| Compound | Symmetry | System | Method | Remark | Formation energy relative to that of off-center B on Mo's site [eV] | E$_f$ − E$_f$,min for B sites, Mo-rich limit bounded by zero native defect formation energy [eV] | E$_f$ − E$_f$,min for B sites, Si-rich limit bounded by zero native defect formation energy [eV] | E$_f$ − E$_f$,min for B sites at mid-range chemical potentials [eV] |
|---|---|---|---|---|---|---|---|---|
| MoSi2 | I4/mmm | interstitial B next to a vacancy of Mo, in a hole beside the vacant site | DFT (PBEsol) | not checked against measurements | -0.55 | 7.42 | 0.00 | 3.10 |